Calculations on NaPS [P21/m] with DFT-PBEsol yield a wavenumber of the lowest-lying optical phonon at the Brillouin zone centre (negative if imaginary) of -137.5 cm⁻¹.

With SevenNet-l3i5 (machine-learned potential), we obtain for Ti₃Ir₂AgGaAl₂ [Amm2] a ΔHf of -0.61 eV/atom.

Calculations on Ag₄Mg₂InGa [P4/mmm] with DFT-PBEsol yield a K0 of 85 GPa.

Experimentally, Ag3Al (Mn type (cP20), P4332) has a density of 8.7 g/cm³. With DFT-r2SCAN, we obtain for Ag₃Al [P6̄m2] a cell parameter a of 2.923 angstrom, a length of lattice vector c of 9.065 angstrom, a crystal density of 8.678 g/cc and an average nearest-neighbor distance of 2.783 angstrom.

With MACE-MPA-0 (machine-learned potential), we obtain for HfPdNiAl [P6₃mc] a polycrystalline shear modulus in the Voigt-Reuss-Hill approximation of 56.95 GPa, a Hill-averaged Young's modulus of 152.2 GPa, a c11 of 219.9 GPa, a c12 of 112.8 GPa, a c13 of 110.5 GPa and a c33 of 297.2 GPa.

With MACE-MPA-0 (machine-learned potential), we obtain for Ba₃Cu₂Cd₂As₄ [P3̄m1] (remark: without LO-TO splitting) a highest-frequency Γ mode without LO–TO splitting of 161 cm⁻¹.

With DFT-r2SCAN, we obtain for Ti₃Zr [Cmmm] a ΔHf of 0.12 eV/atom.

Calculations on wurtzite BeS (-0.75% biaxial strain in the (11-20) plane) with SevenNet-l3i5+D3(BJ) (machine-learned potential) yield a V/N of 14.0 Å3/atom.